DFT results

At the r²SCAN on HSE06 geometries level, the C-S pair (C(N)–S(N)) in zinc-blende BN (charge +1, spin 1/2, about Cs symmetry, nucleus: B with 3 N at 1.56 to 1.59 Å and 1 C at 1.57 Å, 1.57 Å from the atom with the most spin, mean of 2 alike) (remark: in a test radical the isotropic part was over 25% off the all-electron value) shows an isotropic component of the boron-11 hyperfine interaction of -13.7 MHz and a ¹¹B anisotropic hyperfine constant b (A∥ = a + 2b) of 1.13 MHz.